Simulation summary

[optB88-vdW//rev-vdW-DF2] reaction Ru(CH3C(CH)CHC(CH2)CH3)(dmpd)* → Ru(dmpd)* + CH3C(CH)CHC(CH2)CH3* on Ru(0001), dmpd: 2,4-dimethylpentadienyl (remark: this method puts whole depositions too far uphill): ΔEr (each adsorbed species calculated separately) = -0.37 eV